First-principles data

r²SCAN run on diffusion of titanium along the Σ3 (112)[11̄0] symmetrical tilt grain boundary in body-centered cubic molybdenum (remark: this method missed its lab check) finished: migration barrier of the pair of substitutional Ti and a vacancy on Mo sites (along [1-10]) = 1.43 eV, migration barrier of the pair of substitutional Ti and a vacancy on Mo sites (along [11-1]) = 1.30 eV